compound  space group  system  functional  remark  result
the reaction MoF* → Mo* + F* on Si-terminated Mo5Si3(110)  -  -  optB88-vdW//rev-vdW-DF2  the same calculation in rev-vdW-DF2 missed its lab check  transition-state energy relative to the adsorbed reactant 1.41 eV
the gas-phase dissociative electron attachment e⁻ + C2H2 → C2H + H⁻  -  parent molecule: acetylene  r²SCAN-D4//ωB97X-D3(BJ)  not checked against measurements  thermochemical threshold at 0 K 4.88 eV
Si  Fd-3m, no. 227  fully relaxed (111)[-1-12] shear deformation  DFT (PBEsol)  the same calculation in r2SCAN missed its lab check; in r2SCAN an instability sets in before the peak  theoretical strength in shear τ_th (first local maximum of the Cauchy stress) 10.8 GPa
a-InZnO (In:Zn = 1:3)  -  13 O atoms (those within 4 Å of the defect) at an O vacancy holding one H (charge +1; as H on metal; the missing O was bonded to 2 In and 2 Zn; nearest metals Zn at 1.8 Å, In at 2.2 Å, In at 2.4 Å, Zn at 2.6 Å and Zn at 3.0 Å)  DFT (r2SCAN)  not checked against measurements; a learned potential made the glass; without the cell's charged background, about 0.2 eV higher per unit of positive charge  site-averaged initial-state O 1s CLBE shift relative to the same sites without the defect 0.12 eV
amorphous In-Ga-Zn-O (In:Ga:Zn = 4:2:3)  -  O atom (bonded to 2 Ga and 1 Zn at 1.84 to 2.03 Å), defect-free, melt-quenched sample 5  HSE06 on r²SCAN geometries  such values missed their lab check; a learned potential made the glass  C_Q (e²qQ/h) of ¹⁷O 3.58 MHz
amorphous SiO2 with 4.1 OH per nm², carrying the product of O-H* + Ru(dmpd)2 → O-Ru(dmpd)* + Hdmpd  -  reaction Ru(dmpd)* + H2 → RuH* + Hdmpd, cell footprint 1.45 nm², gas pressure set to 10 Pa  transition-state theory on r²SCAN+rVV10  not checked against measurements; one patch of a glass that a learned potential made; the precursor's own reaction is doubtful; the slab has a lower form  Arrhenius activation energy of the gaseous product's desorption step, 250 °C 2.79 eV; log10 A (s⁻¹) for desorption of the gaseous product at 250 °C 20.7; log10 of the desorption rate constant of the gaseous product in s⁻¹ at 250 °C -6.2
aqueous Zr-O scission with HF as the etching species (ZrF3-OZr(OH)3 cluster for ZrO2)  -  pathway other than the lowest located, new ligand first coordinates at the metal center, 3 additional waters treated explicitly, 1 molar etchant  ωB97M-V/SMD//B3LYP-D4  this method missed its lab check; the metal has fewer neighbors than in many solids, so may react far more easily than its film; the metal may hold too few waters; ωB97M-V's barriers on metals are below measured ones; forms with a further bridge, which can be much lower, were left out  largest free energy barrier at 25 °C measured from the reactants or any preceding minimum 67.5 kJ mol⁻¹
clean monoclinic HfO2(-111)  -  reaction Hf(NEtMe)4 → Hf(NEtMe)3* + NEtMe* (dissociative adsorption), 1.31 nm² supercell  r²SCAN+rVV10  crowded by its periodic images; the saddle covers only a later part of the step  difference in zero-point energy between the transition state and the separated reactants 0.01 eV
diamond-cubic Ge  Fd-3m  C on Ge's site next to a vacancy of Ge, net spin 2 μB at charge -2 and 1 μB at charge -3  hybrid DFT (HSE06)  the spin is unsure; less sure for a partly filled level; depends on the cell's size; from an extrapolated curve; such barriers missed their lab check, and real ones can be far lower  E_b,n (classical, CC diagram, q = -2 before capture) 0.04 eV
near-interface Si2O≡Si• center with added Cl in HfO2/Si(001)  -  at a depth of 0.6 Å in Si, measured from interface 2 between its lower (001) face and HfO2  HISS  one site in one model; the site was built around H, so may be tight; a lower structure may be missing; not checked against measurements  passivation reaction energy referenced to molecular Cl2 (E_F at Si mid-gap, negative = exothermic) -2.95 eV; HCl passivation energy E_pass with 1/2 H2 evolved (E_F = E_v + E_g/2 of Si, exothermic if negative) -1.93 eV
clean (110) surface of RuAl  -  O atom (bonded to Al and 2 Ru of the surface) of reacted RuO4 (split into O2Ru (on Al and Ru) and 2 × O (on Al and Ru)), adsorbed at an areal density of 1.00/nm²  r²SCAN on r²SCAN+rVV10 geometries  other products may be lower  Bader atomic charge q(O) in the electronic ground state -1.16 e; final-state Bader charge of O, including the core-hole charge -0.80 e; change in adsorbate Bader electron population from the ground state to the core-hole state (overestimates electron transfer) 0.65
the transition state of the gas-phase protolysis TaF5 + HI → TaF4I + HF  -  singlet path  ωB97X-D3(BJ)  -  length of the developing hydrogen–fluorine bond 1.26 Å; Mayer bond order of the developing hydrogen–fluorine bond 0.32
a-InGaZnO4 (cooling rate 3 K/ps)  -  O atom (bonded to 2 In, 1 Ga and 1 Zn at 1.98 to 2.20 Å), defect-free, melt-quenched sample 1  DFT (r2SCAN)  such values missed their lab check; a learned potential made the glass  C_Q (e²qQ/h) of ¹⁷O 4.16 MHz; electric field gradient asymmetry parameter 0.21
fragmentation of adsorbed COOH into CO and OH adspecies on Si-terminated NbSi2(10-12)  -  -  rev-vdW-DF2  not checked against measurements  reaction energy with each species adsorbed separately -1.13 eV
Al(C2H5)(acac) adsorbed on the Al/Rh-terminated (110) surface of RhAl  -  acac: acetylacetonate  rev-vdW-DF2  -  shortest Al–Rh bond length between adsorbate and surface 2.50 Å; shortest Al_ads–Al_surf distance 2.76 Å; shortest C–Rh bond length between adsorbate and surface 2.23 Å; shortest O–Al bond length between adsorbate and surface 1.87 Å; intramolecular Al–C bond length of the adsorbed species 1.96 Å; maximum C-C bond length within the adsorbate 1.54 Å
pristine In–O bond near the a-Al2O3/bixbyite In2O3(001) interface  -  0.6 Å into the bixbyite In2O3 from interface 2, total charge 0, reaction: In-O + H2O → In-OH + H-O  DFT (r2SCAN)  one path at one site in one model; the reactants have a lower arrangement; only H's modes are counted, with one too many at the saddle; not checked against measurements  zero-point vibrational energy (ZPVE) correction to the forward barrier height, with H -0.127 eV; zero-point energy correction to the forward activation energy, with deuterium -0.090 eV; ZPVE correction to the reverse reaction barrier with H -0.131 eV; zero-point contribution to the barrier of the back reaction with deuterium -0.092 eV; reaction ZPE change, products minus reactants, with ¹H 0.004 eV; zero-point energy contribution to ΔE of reaction, with deuterium 0.003 eV